DFT results

Q: What does PBEsol ΔSCF on r²SCAN+rVV10 geometries give for a surface Al atom (bonded to 5 O; 1.5 Å below the adsorbate-free surface's top heavy atom) beside reacted CF2 (split into CF (on Al and O) and F (on Al)) on clean (0001) face of Al$_2$O$_3$ in the alpha phase (adsorption density 0.73 nm⁻²) (remark: its lab check passed, but had no case like this; other products may be lower)?
A: The core-level Al 2p3/2 binding-energy shift (relative to the substrate's own line) is 0.35 eV.

Task: estimate the RPBE ΔSCF on r²SCAN+rVV10 geometries result for a surface Al atom (bonded to 6 Ru and 3 Al, and to Si of the adsorbate; 0.1 Å below the adsorbate-free surface's top heavy atom; one of 2 alike) beside intact adsorbed SiH3 on bare, unpassivated (110) RuAl (adsorption density 1.00 nm⁻²) (remark: its lab check passed, but had no case like this; partly dissociated, with a bond stretched by over 18%; at best metastable, as a reacted form is lower).
Answer: core-level Al 2p3/2 binding-energy shift (relative to the substrate's own line) 0.03 eV

Q: What does r²SCAN ΔSCF on r²SCAN+rVV10 geometries give for a surface Al atom (bonded to 6 Ni and 4 Al, and to O of the adsorbate; 0.1 Å above the adsorbate-free surface's top heavy atom; one of 4 alike) beside reacted O2 (split into 2 × O (on Al and Ni)) on bare, unpassivated (110) NiAl (adsorption density 1.08 nm⁻²) (remark: its lab check passed, but had no case like this; other products may be lower)?
A: The core-level Al 2p3/2 binding-energy shift (relative to the substrate's own line) is 0.29 eV, the initial-state part of the Al 2p3/2 shift (relative to the substrate's own line) is 0.31 eV and the final-state (screening) part of the Al 2p3/2 shift (relative to the substrate's own line) is -0.02 eV.

Task: estimate the r²SCAN ΔSCF on r²SCAN+rVV10 geometries result for a surface Al atom (bonded to 3 N, and to O of the adsorbate; level with the adsorbate-free surface's top heavy atom) beside intact adsorbed HCOOH on bare, unpassivated (10$\bar{1}$0) AlN (adsorption density 1.08 nm⁻²) (remark: its lab check passed, but had no case like this; at best metastable, as a reacted form is lower).
Answer: core-level Al 2p3/2 binding-energy shift (relative to the substrate's own line) 0.55 eV, initial-state part of the Al 2p3/2 shift (relative to the substrate's own line) 0.23 eV and final-state (screening) part of the Al 2p3/2 shift (relative to the substrate's own line) 0.32 eV

Q: What does HSE06 ΔSCF on r²SCAN+rVV10 geometries give for an Al atom (in C4H10AlO; bonded to O and C, and to O of the surface) of reacted AlMe2(OiPr) (split into C4H10AlO (on O) and CH3 (on Si)) on a-SiO$_2$ (4.1 OH/nm²) (adsorption density 0.69 nm⁻²) (remark: not checked against measurements; one small patch, and a learned potential made the glass; the surface is metastable, as it has a lower form; other products may be lower)?
A: The core-level Al 2p3/2 binding-energy shift (relative to Al bonded to O and 2 C in gaseous AlMe2(OiPr)) is 0.88 eV.